| crystal | symmetry | functional | result |
|---|---|---|---|
| Sc3Zr5 | No. 65 | r²SCAN | orbital-resolved DOS at EF for Sc 3d (eV⁻¹ per Sc atom) 0.94; orbital-resolved DOS at EF for Zr 4d (eV⁻¹ per Zr atom) 1.39 |
| Pd6AuTe | No. 225 | r²SCAN | interband imaginary permittivity ε″ at 0.5 eV 65; interband imaginary permittivity ε″ at 0.75 eV 65; interband imaginary permittivity ε″ at 1 eV 56; interband imaginary permittivity ε″ at 1.25 eV 40; interband imaginary permittivity ε″ at 1.5 eV 36; interband imaginary permittivity ε″ at 2 eV 22 |